r²SCAN+rVV10+SOC predicts that Ti6HfNb2In3 in Cmmm (+2.4% biaxial strain in the (001) plane, other dimensions held) has a N(E) within ~0.4 eV of EF of 1.115 states/eV per atom, a strain energy of 16.09 meV per atom and a ⟨σ∥⟩ (tension positive) of 5.541 GPa.
r²SCAN predicts that Hf₂Nb₂CN₃ in Pmmm has a cell volume per atom of 11.3 A^3/atom.
r²SCAN gives VCrIr₃Fe₃ in P-6m2 (remark: doubtful: two programs disagree under PBEsol) a spin polarization near the Fermi level of -48.24 % and a largest local magnetic moment (spin contribution) of 3.012 μ_B.
SevenNet-l3i5 (machine-learned potential) gives Ta₃Zr₂CN₄ in P3m1 a bulk modulus B of 308 GPa.
optB88-vdW predicts that Lu₂Ti₂O₇ in C2/m has a cell volume per atom of 14.4 A^3/atom.
DD-r²SCANH gives InAlPAs in P3m1 (at 2 GPa) a theoretical Eg of 2.26 eV.
PBEsol+SOC gives Li₂ReCl₆ in R-3 a largest local magnetic moment (spin contribution) of 2.203 μ_B and a largest orbital moment magnitude on any atom of 0.077 μ_B.
PBEsol gives TaHf₄VC₃ in P3m1 an E_f of -0.57 eV/atom.